Computed values

Task: estimate the PET-OMat-S (machine-learned potential) result for ZrNi2Cu3 (P6/mmm, No. 191).
Answer: bulk modulus B0 149 GPa

Task: estimate the DFT-PBEsol result for SrLuCuS2Se (Cmcm, No. 63).
Answer: computed minimum direct band gap 1.225 eV

Q: What does DFT-PBEsol give for chalcopyrite CuGaSe2 (I-42d) (+0.8% biaxial strain in the (110) plane)?
A: The median optical excitation energy is 2.802 eV, the strain energy per atom is 1.056 meV/atom and the average in-plane stress (tensile positive) is 1.018 GPa.

Task: estimate the RPA@PBEsol result for Mo4GeC2As (P-6m2, No. 187) (remark: doubtful: it includes the strain energy of another functional's geometry).
Answer: E_form -0.10 eV/atom

Task: estimate the DFT-r2SCAN result for ZrNi2Cu (I4/mmm, No. 139).
Answer: E_form -0.31 eV/atom

Q: What does vdW-DF-cx give for NbAu2Co (P4/mmm, No. 123) (on the lattice of NbIr2Co)?
A: The density of electronic states g(E) within roughly 0.2 eV on either side of the Fermi level is 1.538 states/eV per atom, the mean Fermi velocity ⟨vF⟩ is 2.107 10⁵ m/s and the max. atomic spin moment ms is 0.000 μ_B.

Task: estimate the DFT-r2SCAN result for Y2PdGe6 (Amm2, No. 38).
Answer: cell volume per atom 20.0 Å^3/atom

Q: What does MACE-MPA-0 (machine-learned potential) give for GaScO3 (R3m, No. 160) (remark: doubtful: the cell is unstable against strain in DFT)?
A: The C11 is 221.6 GPa, the C12 is 218.9 GPa, the C13 is 64.21 GPa, the C33 is 238.8 GPa and the C44 is 45.62 GPa.

Task: estimate the SCAN result for BaPbSc4O8 (F-43m, No. 216) (remark: doubtful: it includes the strain energy of another functional's geometry).
Answer: E_form -3.33 eV/atom

Task: estimate the r²SCAN+D3(BJ) result for VReS4 (Cm, No. 8) (at 4 GPa).
Answer: density of electronic states g(E) within roughly 0.2 eV on either side of the Fermi level 0.355 states/eV per atom

Task: estimate the PBEsol+U result for LaAuAg (I4mm, No. 107) (on the lattice of HfAuAg).
Answer: density of electronic states g(E) within roughly 0.2 eV on either side of the Fermi level 0.421 states/eV per atom and mean Fermi velocity ⟨vF⟩ 6.744 10⁵ m/s

Task: estimate the HSEsol result for Hg3Zn3Se4Te2 (P3m1, No. 156) (-4.5% uniaxial strain along [0001], other dimensions held).
Answer: computed minimum direct band gap 0.581 eV